Task: estimate the MACE-MPA-0+D3(BJ) (machine-learned potential) result for NaTaS3 in No. 161 (remark: doubtful: the cell is unstable against strain in DFT).
Answer: elastic constant C11 92.25 GPa, elastic constant C12 64.69 GPa, elastic constant C13 41.37 GPa, elastic constant C33 80.78 GPa and elastic constant C44 -7.47 GPa

Task: estimate the MACE-MPA-0 (machine-learned potential) result for Pd4GeSi in No. 187.
Answer: elastic constant C11 176.8 GPa, elastic constant C12 239.3 GPa, elastic constant C13 120.6 GPa, elastic constant C33 183.1 GPa and elastic constant C44 30.60 GPa

Q: What does PBEsol give for Ag2S in No. 224?
A: The elastic constant C11 is 54.48 GPa, the elastic constant C12 is 54.16 GPa, the elastic constant C44 is -1.47 GPa, the shear modulus (Hill average) is 0.58 GPa and the Young's modulus (Hill average) is 1.74 GPa.

Q: What does LDA give for TiGe in No. 216 (remark: doubtful: the cell is unstable against strain in DFT)?
A: The elastic constant C11 is 56.38 GPa, the elastic constant C12 is 75.13 GPa and the elastic constant C44 is -19.44 GPa.